When an In atom (bonded to 6 O; to 5 O without the defect; 2.82 Å from the defect) at interstitial H (charge -1; as a hydroxyl; nearest metals In at 2.5 Å, In at 2.5 Å, In at 2.8 Å, In at 3.0 Å and In at 3.1 Å) in amorphous In-Ga mixed oxide with a molar In-to-Ga ratio of 3:1 is calculated with HSE06 on r²SCAN geometries (remark: such values missed their lab check, which had only other elements; a learned potential made the glass; it may ionize in a larger cell; metals trap two of the electrons, and in HSE06 such forms are almost never as stable as charge +1; includes a lasting rearrangement of the glass), the indium-115 quadrupolar coupling C_Q is -417 MHz.